DFT results

Crystal, Symmetry, System, Method, Result
LaCo4B, "P6/mmm, #191", "Y_La defect (18-fold site), 1 out of 6", DFT-r2SCAN, electronic density of states near the Fermi level (within about 0.4 eV) 0.787 states/eV per atom; spin polarization near the Fermi level -54.59 %; total magnetization of the cell 24.74 μB; largest atomic spin magnetic moment 1.920 μB
AgAl6, "R-3m, #166", "V_Al⁰ defect (site 3 of 3), supercell of 28 atoms", MS0, electronic density of states near the Fermi level (within about 0.4 eV) 0.346 states/eV per atom
AgCu5P, "P4/mmm, #123", -, GAM, electronic density of states near the Fermi level (within about 0.4 eV) 0.320 states/eV per atom
Y2Pd4ZnSi3, P-4m2, -, HISS, electronic density of states near the Fermi level (within about 0.4 eV) 0.389 states/eV per atom
LaCoPdSb2, Cmme, -, HSE03, electronic density of states near the Fermi level (within about 0.4 eV) 0.350 states/eV per atom
MoCuAl4, "P4/mmm, #123", "W_Mo defect, 1 out of 4", DFT-PBEsol, electronic density of states near the Fermi level (within about 0.4 eV) 0.489 states/eV per atom
HfTaV2Ge2, "P4mm, #99", "Hf_V⁰ defect, supercell of 24 atoms", DFT-PBEsol, electronic density of states near the Fermi level (within about 0.4 eV) 0.479 states/eV per atom
TaWS3Se, "P1, #1", "Bi_Ta defect (next to 6 S), 1 out of 4", DFT (LDA), electronic density of states near the Fermi level (within about 0.4 eV) 0.393 states/eV per atom
Ti5In2Sn, "I4/mmm, #139", "In_Ti⁰ defect (next to 4 Sn and 8 Ti), supercell of 40 atoms", DFT (LDA), electronic density of states near the Fermi level (within about 0.4 eV) 1.034 states/eV per atom
Ba3Cu3Si2, "R-3m, #166", "H_i⁰ defect, supercell of 32 atoms", DFT-HSE06, electronic density of states near the Fermi level (within about 0.4 eV) 0.318 states/eV per atom
Zr3Ta2Ge3, "P63/mcm, #193", -, DFT-r2SCAN, electronic density of states near the Fermi level (within about 0.4 eV) 0.541 states/eV per atom
GeSiC, Cm, "B substituting for C (site 1 of 2), 1 in 12", DFT-HSE06, electronic density of states near the Fermi level (within about 0.4 eV) 0.069 states/eV per atom
Zr5Rh2Pt, "Fmmm, #69", "Fe_Rh defect, 1 out of 8", DFT-PBEsol, electronic density of states near the Fermi level (within about 0.4 eV) 1.101 states/eV per atom
NbW3, "P42/mmc, #131", "Ti_Nb defect, 1 out of 8", DFT-HSE06, electronic density of states near the Fermi level (within about 0.4 eV) 0.543 states/eV per atom
Ta4Nb3C7, "R-3m, #166", "Ti_Ta defect (site 1 of 2), dopant: Ti, 25%", SOGGA, electronic density of states near the Fermi level (within about 0.4 eV) 0.334 states/eV per atom
Pt3In, P63/mmc, -, DFT-r2SCAN, electronic density of states near the Fermi level (within about 0.4 eV) 0.661 states/eV per atom